Simulation summary

Task: estimate the HISS+SOC result for the (11-20) LiLuSTe surface [P3m1] (d_slab = 12.2 Å).
Answer: VBM depth below vacuum 5.67 eV

Task: estimate the r²SCAN result for the (010) CsHgBrI2 surface [P21/m] (d_slab = 16.8 Å).
Answer: VBM depth below vacuum 6.26 eV

Q: What does LDA give for the (010) surface of Al2GaPAs2 [Imm2] (5.9 Å film)?
A: The VBM depth below vacuum is 5.57 eV.

Q: What does r²SCAN give for a thin film exposing the (001) face of Ba2CuP2O8 (thickness of about 13 Å, with substitution of the outermost O by Se)?
A: The VBM depth below vacuum is 6.13 eV.